Simulation summary

formula  space group  system  method  principal component of A(¹⁴N) with the smallest absolute value [MHz]  ¹⁴N A-tensor eigenvalue of intermediate magnitude [MHz]  largest-magnitude principal value of the ¹⁴N hyperfine tensor [MHz]  core polarisation term of the ¹⁴N isotropic HFCC [MHz]
wurtzite AlN  P63mc  Cr on Al's site, charge +2, spin 1/2, about Cs symmetry, nucleus: N with 1 Cr at 1.81 Å and 3 Al at 1.97 to 1.98 Å, 1.81 Å from the atom with the most spin  HSE06  1.19  -6.82  -8.01  1.30
boron nitride  F4̄3m  substitutional Cu impurity at the B site, charge -1, spin 1/2, about Cs symmetry, nucleus: N with 3 B at 1.49 to 1.51 Å and 1 Cu at 1.82 Å, 1.82 Å from the atom with the most spin  HSE06  0.56  0.73  12.5  -3.40